DFT results

| formula | space group | theory | remark | result |
|---|---|---|---|---|
| FeRhPd2Pt2 | Pmc21 | r2SCAN meta-GGA | - | mean atoms-in-molecules (AIM) charge on Fe 0.95 e; mean atoms-in-molecules (AIM) charge on Rh -0.06 e; mean atoms-in-molecules (AIM) charge on Pd -0.04 e; mean atoms-in-molecules (AIM) charge on Pt -0.40 e |
| MnPd2Ag | I4/mmm | r2SCAN meta-GGA | - | DOS at EF 0.32 per eV per atom |
| orthorhombic dimanganese boride | - | r2SCAN meta-GGA | - | Vzz(B) 0.92 ×10²¹ V/m²; ηQ(B) 0.40; B quadrupolar coupling constant CQ (absolute value) 0.900 MHz; highest-frequency B NQR line 0.462 MHz |
| Ba2NiAuAs2 | P-6m2 | r2SCAN+rVV10 | metallic, and in good metals electrons carry most of the heat | κe at 300 K (Wiedemann–Franz, r2SCAN) 24 W/(m·K); Pugh's ductility index (B/G) 2.00; compressional wave velocity 3.83 km s⁻¹; S-wave velocity VS 2.10 km s⁻¹; average acoustic velocity 2.34 km s⁻¹; Debye characteristic temperature 237 K; minimum lattice thermal conductivity κ_min 0.52 W/(m·K) |
| Sr4Ca3MnO8 | R-3m | r2SCAN+U | - | Mn quadrupolar coupling constant CQ (absolute value) 7.56 MHz; highest-frequency Mn NQR line 2.27 MHz |
| PbTcO3 | Fd-3m | r2SCAN meta-GGA | - | magnetization M 0.50 Bohr magnetons per atom |
| FeCo5 | P-1 | r2SCAN meta-GGA | - | plasma energy 7.56 eV; RMS Fermi velocity 5.47 ×10⁵ m/s; ρ0λ product 6.09 ×10⁻¹⁶ Ω m²; min. plasma freq. 6.99 eV; maximum plasma frequency 8.10 eV; resistivity × MFP along the best axis 5.02 ×10⁻¹⁶ Ω m² |
| TlUVO6 | C2 | r2SCAN meta-GGA | - | Vzz(Tl) -5.57 ×10²¹ V/m²; ηQ(Tl) 0.13; Vzz(U) 76.0 ×10²¹ V/m²; ηQ(U) 0.65; Vzz(V) 5.69 ×10²¹ V/m²; ηQ(V) 0.53 |
| KGa2Cl7 | Pna21 | r2SCAN+rVV10 | - | mean atoms-in-molecules (AIM) charge on K 0.89 e; mean atoms-in-molecules (AIM) charge on Ga 1.65 e; mean atoms-in-molecules (AIM) charge on Cl -0.60 e |
| Sm3WO6(BO3) | P63 | r2SCAN shifted to the HSE06 gap | - | refractive index perpendicular to the c axis at 589 nm 2.04; RI at 589 nm (along c) 2.08 |
| TaC2H6TeCl5 | Cmc21 | r2SCAN+rVV10 | - | Ta 5d electron count per atom (filled states) 3.3; C 2p electron count per atom (filled states) 3.5; VBM-referenced center of mass of the occupied C 2p partial DOS -4.37 eV; H 1s electron count per atom (filled states) 0.6; VBM-referenced center of mass of the occupied H 1s partial DOS -4.75 eV; Te 5s electron count per atom (filled states) 1.7 |
| CuMnTe4O10 | P42/nbc | r2SCAN+U shifted to the HSE06 gap | - | refractive index perpendicular to the c axis at 589 nm 1.95; RI at 589 nm (along c) 2.11 |
| Ir2PtZn6 | P6/mmm | r2SCAN meta-GGA | - | DOS at EF 0.28 per eV per atom |
| FeCu4Zn5 | P4/mmm | r2SCAN meta-GGA | - | magnetization M 0.25 Bohr magnetons per atom |
| Tl2CoF4 | C2/m | r2SCAN+U | - | energy separation to the next valence band of the same spin 0.02 eV |
| PbPt(SO4)2 | C2/m | r2SCAN meta-GGA | - | E above hull 28 meV atom⁻¹; atomisation energy per atom 4.35 eV atom⁻¹; density ρ 5.61 g/cm3; ΔHf (incl. SOC) -1.224 eV atom⁻¹ |
| CaIn2Bi2 | I4/mmm | r2SCAN+rVV10 | - | Ca 3d contribution to N(EF) in states per eV per Ca atom 0.20; In 5s contribution to N(EF) in states per eV per In atom 0.10; In 5p contribution to N(EF) in states per eV per In atom 0.27; Bi 6s contribution to N(EF) in states per eV per Bi atom 0.027; Bi 6p contribution to N(EF) in states per eV per Bi atom 0.48 |
| ZrCo2Ge2 | I4/mmm | r2SCAN meta-GGA | - | intensity reflection coefficient at 450 nm 42 %; intensity reflection coefficient at 550 nm 45 %; intensity reflection coefficient at 633 nm 44 %; intensity reflection coefficient at 650 nm 44 % |
| Ba2YPdO6 | Fm-3m | r2SCAN meta-GGA | - | average volume per atom 14.5 Å³/atom |
| Ba2AlMoO6 | I4/mmm | r2SCAN+U | - | Al quadrupolar coupling constant CQ (absolute value) 4.66 MHz; highest-frequency Al NQR line 1.40 MHz; Vzz(Mo) 4.46 ×10²¹ V/m²; ηQ(Mo) 0.00; Mo quadrupolar coupling constant CQ (absolute value) 2.37 MHz; highest-frequency Mo NQR line 0.712 MHz |
| Sr4Pt3Ag | Pmm2 | r2SCAN meta-GGA | - | Pt 5d electron count per atom (filled states) 9.5; band center ε_5d − EF of occupied Pt states -2.50 eV; Ag 4d electron count per atom (filled states) 9.9; band center ε_4d − EF of occupied Ag states -5.26 eV |
| Ca3Ga2Sn2 | C2/m | r2SCAN meta-GGA | - | absorptive part of the interband relative permittivity at 0.5 eV 14; absorptive part of the interband relative permittivity at 0.75 eV 14; absorptive part of the interband relative permittivity at 1 eV 12; absorptive part of the interband relative permittivity at 1.25 eV 12; absorptive part of the interband relative permittivity at 1.5 eV 16; absorptive part of the interband relative permittivity at 2 eV 16 |
| C11H11ClFeSi | Cc | r2SCAN+rVV10 | - | me* at 14° from [101] 3.9 mₑ; me* at 16° from [10−1] 12 mₑ; conduction-band effective mass along b 47 mₑ |
| Rb2RhBr2Cl4 | I4/mmm | r2SCAN+rVV10 | - | Cl 3p electron count per atom (filled states) 5.5; band center ε_3p − EF of occupied Cl states -2.03 eV |